Calculated properties

* CsAgF3 perovskite, +4.5% biaxial strain in the (001) plane: r2SCAN density of states N(E) averaged over approximately EF ± 0.2 eV 0.201 states/eV per atom, energy difference ΔE with respect to the unstrained lattice 8.880 meV atom⁻¹, average in-plane stress (tensile positive) 1.899 GPa
* Mn6AlGaC2 (space group Fm-3m), spins ferromagnetic: PBE density of states N(E) averaged over approximately EF ± 0.2 eV 0.715 states/eV per atom, spin polarization near the Fermi level -38.47 %, largest local magnetic moment (spin contribution) 1.336 μ_B
* GaSn3 (space group Fm-3m): PBE density of states N(E) averaged over approximately EF ± 0.2 eV 0.675 states/eV per atom
* 1T-nickel ditelluride (space group P-3m1), +1.5% biaxial strain in the (10-10) plane: r2SCAN+rVV10 density of states N(E) averaged over approximately EF ± 0.2 eV 0.515 states/eV per atom, mean Fermi velocity ⟨vF⟩ 6.065 10⁵ m/s
* hcp zinc, +2% uniaxial strain along [0001], other dimensions held: PBEsol density of states N(E) averaged over approximately EF ± 0.2 eV 0.188 states/eV per atom, applied uniaxial stress (σ > 0 for tension) 2.983 GPa
* NiCo5Pd2 (space group P3m1), -1.5% biaxial strain in the (0001) plane: PBE density of states N(E) averaged over approximately EF ± 0.2 eV 0.907 states/eV per atom, spin polarization near the Fermi level -59.38 %, largest local magnetic moment (spin contribution) 1.734 μ_B
* Pd3Cu3Sn2 (space group R-3m): revPBE density of states N(E) averaged over approximately EF ± 0.2 eV 0.308 states/eV per atom
* TiFeAs (space group P-62m): PBE density of states N(E) averaged over approximately EF ± 0.2 eV 0.622 states/eV per atom, spin polarization near the Fermi level -23.24 %, largest local magnetic moment (spin contribution) 1.409 μ_B
* Co3ZnSi5 (space group P3m1), +1.2% biaxial strain in the (0001) plane: PBE (remark: doubtful) density of states N(E) averaged over approximately EF ± 0.2 eV 0.510 states/eV per atom, energy difference ΔE with respect to the unstrained lattice 2.856 meV atom⁻¹
* Ag3BO3 (silver orthoborate) (space group R32), -2.4% uniaxial strain along [0001]: PBEsol (remark: doubtful: the average over energy may be far from the value at the Fermi level itself, and can even change the other way) density of states N(E) averaged over approximately EF ± 0.2 eV 0.230 states/eV per atom
* Rh2P (space group Fm-3m): LDA density of states N(E) averaged over approximately EF ± 0.2 eV 0.317 states/eV per atom, mean Fermi velocity ⟨vF⟩ 8.615 10⁵ m/s
* Ti2ZnN2 (space group P4mm): RPBE density of states N(E) averaged over approximately EF ± 0.2 eV 0.528 states/eV per atom
* Fe6PtNi (space group P4/mmm), +1.5% uniaxial strain along [110]: SCAN density of states N(E) averaged over approximately EF ± 0.2 eV 0.591 states/eV per atom, spin polarization near the Fermi level -58.91 %, largest local magnetic moment (spin contribution) 2.967 μ_B
* NaGa2 (space group I4/mmm): r2SCAN density of states N(E) averaged over approximately EF ± 0.2 eV 0.255 states/eV per atom, mean Fermi velocity ⟨vF⟩ 10.15 10⁵ m/s
* orthorhombic NiGe (space group Pnma): PBEsol density of states N(E) averaged over approximately EF ± 0.2 eV 0.304 states/eV per atom
* Ag7In3 (space group P3m1), -1.5% biaxial strain in the (0001) plane: LDA (VWN) density of states N(E) averaged over approximately EF ± 0.2 eV 0.325 states/eV per atom